First-principles data

compound; space group; theory; remark; ΔE_mix vs. R3m ZnSb2Se and R3m ZnSb2S [meV atom⁻¹]
Zn3Sb6Se2S; Cm; vdW-DF3-opt2; doubtful: it includes the strain energy of another functional's geometry; -1.117